Hf3CO2 [Immm], -2% biaxial strain in the (001) plane by SCAN -> density of states within about 0.2 eV of the Fermi energy 0.258 states/eV per atom
calcium indium germanide CaInGe [C2/m] by GGA-PBEsol -> density of states within about 0.2 eV of the Fermi energy 0.338 states/eV per atom, Voigt–Reuss–Hill shear modulus 21.46 GPa, isotropic Young's modulus in the Voigt–Reuss–Hill (VRH) scheme 56.17 GPa, unscreened plasma energy averaged over polarisation directions 3.599 eV, product of resistivity and electron mean free path, averaged over directions 25.71 10⁻¹⁶ Ω m², ν$_{VRH}$ 0.309
intermetallic V$_5$Ru [Cmmm] by HISS+SOC -> density of states within about 0.2 eV of the Fermi energy 0.586 states/eV per atom
zirconium nickel copper silicide ZrNiCuSi$_2$ [I-4m2] by DFT-LDA -> density of states within about 0.2 eV of the Fermi energy 0.269 states/eV per atom
intermetallic Mo$_6$IrCu [Pm-3] by r2SCAN meta-GGA -> density of states within about 0.2 eV of the Fermi energy 1.050 states/eV per atom
Cu2Al [Cmc21] by r2SCAN meta-GGA -> density of states within about 0.2 eV of the Fermi energy 0.285 states/eV per atom
Hf2CO [P4/nmm] by r2SCAN meta-GGA -> density of states within about 0.2 eV of the Fermi energy 0.319 states/eV per atom
alpha-iron disilicide, -0.8% biaxial strain in the (001) plane by MS2 -> density of states within about 0.2 eV of the Fermi energy 0.373 states/eV per atom, mean Fermi velocity ⟨v$_F$⟩ 2.768 10⁵ m/s, energy difference ΔE with respect to the unstrained lattice 2.133 meV atom⁻¹, direction-averaged in-plane stress σ$_{ip}$ (positive for tension) -3.541 GPa
hafnium carbide Hf$_2$C [P-3m1], on the lattice of Ta2C by LAK -> density of states within about 0.2 eV of the Fermi energy 0.463 states/eV per atom, mean Fermi velocity ⟨v$_F$⟩ 4.058 10⁵ m/s
CoSn$_2$ (cobalt distannide) [I4/mcm], +2.4% uniaxial strain along [100] by GGA-PBEsol -> density of states within about 0.2 eV of the Fermi energy 0.481 states/eV per atom, energy difference ΔE with respect to the unstrained lattice 6.019 meV atom⁻¹, σ (uniaxial, tension positive) 4.529 GPa
Sc2IrPd [P4/mmm] by HISS -> density of states within about 0.2 eV of the Fermi energy 0.289 states/eV per atom, mean Fermi velocity ⟨v$_F$⟩ 8.239 10⁵ m/s
intermetallic ZrTiPd [P4/nmm] by rev-vdW-DF2 -> density of states within about 0.2 eV of the Fermi energy 0.848 states/eV per atom
TaAgGa2 [P4/mmm] by GGA-PBEsol -> density of states within about 0.2 eV of the Fermi energy 0.297 states/eV per atom, Voigt–Reuss–Hill shear modulus 57.42 GPa, isotropic Young's modulus in the Voigt–Reuss–Hill (VRH) scheme 152.6 GPa, elastic stiffness constant C$_{11}$ 203.2 GPa, elastic stiffness constant C$_{12}$ 129.9 GPa, elastic stiffness constant C$_{13}$ 115.0 GPa
intermetallic Ta$_2$RuAl [Immm], on the lattice of Mo2RuAl by GGA-PBEsol -> density of states within about 0.2 eV of the Fermi energy 0.624 states/eV per atom, mean Fermi velocity ⟨v$_F$⟩ 4.194 10⁵ m/s, unscreened plasma energy averaged over polarisation directions 5.039 eV, product of resistivity and electron mean free path, averaged over directions 9.954 10⁻¹⁶ Ω m²
L12 Pt$_3$Ag by rVV10 (remark: doubtful) -> density of states within about 0.2 eV of the Fermi energy 1.003 states/eV per atom
Hf3 S2 Se2 Te2 [P3m1], -2.25% biaxial strain in the (0001) plane by rev-vdW-DF2 -> density of states within about 0.2 eV of the Fermi energy 0.242 states/eV per atom
intermetallic NbNi$_3$ [Pm-3n] by r²SCAN-L -> density of states within about 0.2 eV of the Fermi energy 0.938 states/eV per atom
intermetallic Mo$_3$Cu [Immm] by HSE06 hybrid DFT -> density of states within about 0.2 eV of the Fermi energy 0.599 states/eV per atom, mean Fermi velocity ⟨v$_F$⟩ 5.176 10⁵ m/s
titanium carbide Ti$_3$C$_2$ [R-3m] by r2SCAN meta-GGA -> density of states within about 0.2 eV of the Fermi energy 0.523 states/eV per atom, unscreened plasma energy averaged over polarisation directions 3.260 eV, ab-plane unscreened plasma frequency 3.472 eV, free-carrier plasma energy in the c direction 2.788 eV, product of resistivity and electron mean free path, averaged over directions 16.40 10⁻¹⁶ Ω m², product of resistivity and electron mean free path in the ab plane 14.49 10⁻¹⁶ Ω m²
intermetallic MnIr$_2$Ga [P4/mmm] by r²SCAN-L -> density of states within about 0.2 eV of the Fermi energy 0.478 states/eV per atom, spin polarization near E$_F$ 92.79 %, maximum spin magnetic moment on a single atom 3.500 μB
intermetallic Mo$_2$Ru [I4/mmm], on the lattice of Ta2Ru by HSE06 hybrid DFT -> density of states within about 0.2 eV of the Fermi energy 0.902 states/eV per atom, mean Fermi velocity ⟨v$_F$⟩ 4.969 10⁵ m/s
VWP2 [P-3m1] by r²SCAN-L -> density of states within about 0.2 eV of the Fermi energy 0.476 states/eV per atom, mean Fermi velocity ⟨v$_F$⟩ 3.843 10⁵ m/s
intermetallic Ni$_2$CuAl$_3$ [Cmmm] by GGA-PBEsol -> density of states within about 0.2 eV of the Fermi energy 0.272 states/eV per atom, Voigt–Reuss–Hill shear modulus 70.25 GPa, isotropic Young's modulus in the Voigt–Reuss–Hill (VRH) scheme 183.9 GPa, ν$_{VRH}$ 0.309, isotropic aggregate V$_P$ 6.502 km s⁻¹, transverse sound velocity v$_t$ of the polycrystalline aggregate 3.419 km s⁻¹
scandium hafnium zinc nitride Sc$_2$HfZnN [P4/mmm] by HSE06 hybrid DFT -> density of states within about 0.2 eV of the Fermi energy 0.298 states/eV per atom